DFT results

| Crystal | Space group | System | Theory | Remark | Result | experiment |
|---|---|---|---|---|---|---|
| BaSrCaFeO6 | F-43m | neutral O vacancy, 30-atom cell, from the pure elements | DFT (PBEsol) | - | energy of formation -0.09 eV | - |
| CrN | I4/m | - | rMS-RPBEl | doubtful: it includes the strain energy of another functional's geometry | formation energy -0.12 eV/atom | CrN (Fm-3m): formation enthalpy -29.8 kcal/mol (298 K) |
| (110) Ga2Au8Sb surface | C2/m | 3.7 Å film | DFT (r2SCAN) | - | calculated bandgap energy 0.00 eV | - |
| Zr3Nb3C2N4 | P4mm | - | DFT (r2SCAN) | - | length of lattice vector a 3.192 Å; lattice constant c 13.65 Å | - |
| Al5CoY | P4/mmm | point defect Ge(Al) (12-fold site), 1 in 20 | DFT-LDA | doubtful: the k-mesh, or the interpolation on it, may be too coarse | near-Fermi-level density of states (DOS, window half-width ≈ 0.4 eV) 0.343 states/eV per atom | - |
| MnAu2Zn | Fm-3m | (110) surface, 4.4 Å film | DFT (PBEsol) | - | net magnetic moment μ 1.10 μB per atom | - |
| (110) AlAuTa2 surface | P4mm | 4.0 Å film | DFT (PBEsol) | - | calculated bandgap energy 0.00 eV | - |
| (11-20) ThBaSb2 surface | R-3m | 11.5 Å film | DFT (PBEsol) | - | work function Φ 3.48 eV | - |
| stannite-type SnZnCu2S4 | - | point defect Be(Zn), 1 in 4 | MACE-MPA-0 (machine-learned potential) | - | substitution energy E_sub -0.27 eV | - |
| TaSiP | P4/nmm | (100) surface, 8.5 Å film | mBEEF | - | work function Φ 4.82 eV | - |
| Cs3BAs2 | C2/c | (110) surface, 6.7 Å film | DFT (PBEsol) | - | E_vac − E_VBM 2.42 eV | - |
| Pt12NbTi3 | P4/mmm | neutral point defect Pt(Ti) (site 1 of 2), 32-atom cell, from the pure elements | DFT (PBEsol) | doubtful | energy of formation 2.70 eV | - |
| Ge5Si | P-1 | - | hybrid DFT (HSE06) | - | calculated max. energy gap near EF 0.981 eV; calculated highest occupied to lowest unoccupied eigenvalue gap 0.981 eV | - |
| Ti3ZrO8 | Pm | - | DFT (r2SCAN) | - | absorption edge at α = 10 μm⁻¹ 3.468 eV; optical reflectance for 589 nm light 18.27 %; refractive index at 589 nm 2.493; extinction coefficient at 589 nm 0.000; refractive index at 193 nm 2.284 | - |
| GaCsSe2 | C2/c | neutral point defect V(Cs), 32-atom cell, from the pure elements | hybrid DFT (HSE06) | doubtful: it includes the strain energy of another functional's geometry | energy of formation 4.04 eV | - |
| (10-10) Zr6GeSb2 surface | P-62m | 19.5 Å film | DFT (r2SCAN) | - | work function Φ 3.75 eV | - |